DFT results

compound & space group & method & mean interband ε″ (800–2500 nm) \\
\hline
Ni5Ga3Sn2 & Cmcm & r²SCAN & 30 \\
La2RhIrGa & P4/nmm & r²SCAN & 28 \\
Ca3Cu2Sb3 & Cmcm & r²SCAN & 9.3 \\
Ba2Pd7ZnP3 & I-4m2 & r²SCAN & 29 \\